First-principles data

We ran r²SCAN on MgTaCN in P4/mmm and found that its shear modulus is 200 GPa and its Young's modulus is 478 GPa. When lead iridium tungsten oxide (Pb4Ir3WO14) in R-3m is calculated with r²SCAN, the shear modulus is 84 GPa and the Young's modulus is 214 GPa. We ran r²SCAN on the Ti-Re-Ru compound Ti5Re3Ru in I4mm and found that its shear modulus is 76 GPa and its Young's modulus is 204 GPa. We ran r2SCAN+rVV10 on Mn3PtO4(OH)8 in P-1 and found that its shear modulus is 67 GPa and its Young's modulus is 167 GPa.